First-principles data

[GGA-PBEsol] Be2KBO3F2 (R32), Rb-for-K substitution, 1 in 4: substitution energy = -0.02 eV